crystal, space group, theory, result
In1 Ir1 Mg1 Rh1, No. 216, r2SCAN, Rh 4d PDOS at EF (states/eV/Rh atom) 0.39; Ir 5d PDOS at EF (states/eV/Ir atom) 0.40; In 5s PDOS at EF (states/eV/In atom) 0.038; In 5p PDOS at EF (states/eV/In atom) 0.17
Ti3Nb2Ge4, Pnma, r2SCAN, Ti 3d PDOS at EF (states/eV/Ti atom) 0.46; Nb 4d PDOS at EF (states/eV/Nb atom) 0.41; Ge 4s PDOS at EF (states/eV/Ge atom) 0.005; Ge 4p PDOS at EF (states/eV/Ge atom) 0.057